DD-r2SCANH predicts that the Ru$_{Cd}$ defect in stannite CdCu$_2$SiTe$_4$ (space group No. 121) (1 in 4) (remark: doubtful) has a net magnetic moment of the simulation cell (spin only) of 2 μB and a highest spin moment of any atom of 1.210 μB.
LAK gives the Re$_{V}$ defect in scheelite VScO$_4$ (1 in 8) a net magnetic moment of the simulation cell (spin only) of 2 μB and a highest spin moment of any atom of 1.555 μB.
BEEF-vdW gives a neutral Cd vacancy (site 2 of 8) in Cd8Se5Te3 (space group P3m1) (48-atom cell) (remark: doubtful: the moment doesn't fit the electron count, so bands are partly filled on this k-mesh) a net magnetic moment of the simulation cell (spin only) of 0.560 μB and a highest spin moment of any atom of 0.064 μB.
DFT-LDA predicts that the N$_{S}$ defect (site 4 of 5) in monoclinic PtSn$_3$S$_7$Se (space group No. 8) (1 in 14) has a net magnetic moment of the simulation cell (spin only) of 1.001 μB and a highest spin moment of any atom of 0.469 μB.
DFT-LDA gives the neutral C$_{I}$ defect in monoclinic Ba$_2$CN$_2$I$_2$ (space group No. 12) (28-atom cell) a net magnetic moment of the simulation cell (spin only) of 3 μB and a highest spin moment of any atom of 2.598 μB.
r2SCAN meta-GGA gives the Nb$_{Ge}$ defect in tetragonal ZnCu$_2$GeTe$_4$ (space group No. 121) (1 in 5) a net magnetic moment of the simulation cell (spin only) of 1 μB and a highest spin moment of any atom of 0.854 μB.
r2SCAN+D3(BJ) gives As substituting for Se in Bi2S2Se (space group Immm) (20% As) a net magnetic moment of the simulation cell (spin only) of 1 μB and a highest spin moment of any atom of 0.385 μB.
r2SCAN+rVV10 predicts that the Sb$_{Mn}$ defect in A-site-ordered perovskite Mn$_4$Cu$_3$CaO$_{12}$ (1 in 8) (remark: doubtful: the run may have ended in a false, metastable or unconverged electronic or spin state) has a net magnetic moment of the simulation cell (spin only) of 27.95 μB.
PBEsol+D3(BJ) predicts that the Pb$_{Ga}$ defect (site 2 of 3) in monoclinic AlGa$_3$In$_2$P$_6$ (space group No. 6) (1 in 6) (remark: doubtful) has a net magnetic moment of the simulation cell (spin only) of 0.192 μB and a highest spin moment of any atom of 0.027 μB.
BEEF-vdW predicts that the neutral Au$_{Se}$ defect (next to 2 Cr and 1 Se) in monoclinic AuCrSe$_4$ (space group No. 10) (24-atom cell) (remark: doubtful: the moment doesn't fit the electron count, so bands are partly filled on this k-mesh) has a net magnetic moment of the simulation cell (spin only) of 0.588 μB and a highest spin moment of any atom of 3.042 μB.
r2SCAN+D3(BJ) gives a neutral Sb vacancy in K2NaSbO4 (space group I-4) (32-atom cell) a net magnetic moment of the simulation cell (spin only) of 5 μB and a highest spin moment of any atom of 1.196 μB.
DFT (PBEsol) predicts that the As$_{Si}$ defect in monoclinic Gd$_2$SiO$_5$ (space group No. 14) (1 in 4) has a net magnetic moment of the simulation cell (spin only) of 55 μB and a highest spin moment of any atom of 6.881 μB.